Calculated properties

We ran r2SCAN+SOC on As substituting for N (site 1 of 3) in Hf6CN5 in R-3 (1 in 20) (remark: doubtful: it includes the strain energy of another functional's geometry) and found that its substitution energy E_sub is 4.74 eV. We ran r²SCAN on a (10-10)-oriented slab of Rb2LiCrI6 (≈14-Å-thick layer, indices in the ordered crystal's lattice basis) and found that its largest single-site spin moment (m_max) is 3.146 Bohr magnetons.